DFT results

r2SCAN run on Hf6In2Pt [No. 189], neutral Pt antisite on the In site, 27-atom cell, μ_i = μ_i(pure element) finished: formation enthalpy = -1.13 eV
r2SCAN run on KRbCdCl2Br2 [Cmcm] finished: average electron effective mass = 0.46 m₀
PBEsol run on NbRuTa [No. 42] finished: bulk elastic modulus = 243 GPa
HSE06 run on Cu4Ti [No. 62], (100) slab, film thickness 4.5 Å finished: D(E) averaged from about 0.4 eV below to about 0.4 eV above E_F = 0.430 states/eV per atom